DFT results

Calculations on cubic RuHoBa2O6 (Fm-3m) with r2SCAN yield a maximum atomic-sphere spin moment excluding 4f moments of 1.57 μB.